formula  space group  method  volume [Å³ per atom]
Li<sub>2</sub>SrZrCl<sub>8</sub>  P-1, No. 2  r2SCAN+rVV10  25.9
La<sub>4</sub>AuZn  Pnma, No. 62  DFT (r2SCAN)  30.7
Cs<sub>2</sub>AgHgCl<sub>6</sub>  I4/mmm, No. 139  r2SCAN+rVV10  29.0
Ba<sub>2</sub>AgSb<sub>3</sub>  Fmmm, No. 69  r2SCAN+rVV10  34.1
NaRaTaSe4  P21/m  r2SCAN+rVV10  30.9
Sr<sub>3</sub>Mg<sub>7</sub>Sn<sub>4</sub>  C2/m, No. 12  DFT (r2SCAN)  27.4
ZrCo3Ge2  C2/m  DFT (r2SCAN)  13.9
MgHf4N5  I4/m  DFT (r2SCAN)  11.3